* Ta2Ru3In (No. 123): r²SCAN+rVV10 density of states within about 0.2 eV of the Fermi energy 0.652 states/eV per atom
* Au2GeSe2Te (Imm2): DFT-HSE06 density of states within about 0.2 eV of the Fermi energy 0.050 states/eV per atom
* YNiHgGe2 (I-4m2): DFT-PBEsol density of states within about 0.2 eV of the Fermi energy 0.255 states/eV per atom, polycrystalline shear modulus in the Voigt-Reuss-Hill approximation 29.99 GPa, isotropic Young's modulus in the Voigt–Reuss–Hill (VRH) scheme 82.01 GPa, elastic stiffness coefficient c11 142.8 GPa, elastic stiffness coefficient c12 75.99 GPa, elastic stiffness coefficient c13 82.90 GPa
* YHf2B6 (P6/mmm): r²SCAN+D3(BJ)-ATM density of states within about 0.2 eV of the Fermi energy 0.154 states/eV per atom
* CuAuSn (I4/mmm), +1.5% uniaxial strain along [110]: r²SCAN+SOC density of states within about 0.2 eV of the Fermi energy 0.287 states/eV per atom, strain energy per atom 1.156 meV/atom, σ_uniaxial (tensile > 0) 1.095 GPa
* Pt4Ta3Nb (No. 139), with the lattice vectors of Pt4NbV3: optPBE-vdW density of states within about 0.2 eV of the Fermi energy 0.524 states/eV per atom
* BaMgAg (No. 187): BLYP density of states within about 0.2 eV of the Fermi energy 0.658 states/eV per atom, mean magnitude of the group velocity on the Fermi surface 5.469 10⁵ m/s
* W2PtAg (No. 38): DFT-PBEsol density of states within about 0.2 eV of the Fermi energy 0.823 states/eV per atom, polycrystalline shear modulus in the Voigt-Reuss-Hill approximation 89.02 GPa, isotropic Young's modulus in the Voigt–Reuss–Hill (VRH) scheme 239.3 GPa, Poisson's ratio from the Hill-averaged bulk and shear moduli 0.344, speed of sound (longitudinal, polycrystalline) 4.572 km/s, speed of sound (shear waves, polycrystal) 2.228 km/s
* VNiSi (No. 194): DFT-r2SCAN density of states within about 0.2 eV of the Fermi energy 0.852 states/eV per atom, direction-averaged ωp 3.032 eV, ωp (basal plane) 3.009 eV, c-axis unscreened plasma energy 3.079 eV, ⟨ρλ⟩ (orientational average) 12.55 10⁻¹⁶ Ω m², bulk resistivity × MFP, basal plane 13.14 10⁻¹⁶ Ω m²
* TaPtZn2 (No. 99): r²SCAN+SOC density of states within about 0.2 eV of the Fermi energy 0.281 states/eV per atom, mean magnitude of the group velocity on the Fermi surface 5.879 10⁵ m/s
* Cu2Al3 (P-3m1), +2.4% shear strain between [11-20] and [0001]: TASK density of states within about 0.2 eV of the Fermi energy 0.184 states/eV per atom
* Ti2NiAu (No. 99), -2.4% biaxial strain parallel to (100): DFT-PBEsol density of states within about 0.2 eV of the Fermi energy 0.798 states/eV per atom, mean magnitude of the group velocity on the Fermi surface 2.832 10⁵ m/s, strain energy per atom 9.760 meV/atom, average in-plane stress (tensile positive) -4.185 GPa
* La4Sc4SeS (No. 12), with the lattice vectors of La4Al4SeS: DFT-HSE06 density of states within about 0.2 eV of the Fermi energy 0.717 states/eV per atom
* AuGa (No. 187): DFT-HSE06 density of states within about 0.2 eV of the Fermi energy 0.233 states/eV per atom, mean magnitude of the group velocity on the Fermi surface 13.79 10⁵ m/s
* VNb2 (No. 139): DFT (LDA) density of states within about 0.2 eV of the Fermi energy 1.500 states/eV per atom, mean magnitude of the group velocity on the Fermi surface 4.096 10⁵ m/s, polycrystalline shear modulus in the Voigt-Reuss-Hill approximation 14.53 GPa, isotropic Young's modulus in the Voigt–Reuss–Hill (VRH) scheme 42.53 GPa, elastic stiffness coefficient c11 267.6 GPa, elastic stiffness coefficient c12 154.0 GPa
* GaAl3N3As (No. 6), uniaxial [100] strain of +1.6%: MS-PBEl density of states within about 0.2 eV of the Fermi energy 0.068 states/eV per atom, strain energy per atom 2.661 meV/atom, σ_uniaxial (tensile > 0) 3.956 GPa